Simulation summary

formula, space group, case, functional, remark, magnetization M [Bohr magnetons per atom]
S4SnV, No. 10, under biaxial strain of +1.5% in the (100) plane, LDA, not the ground state, 0.00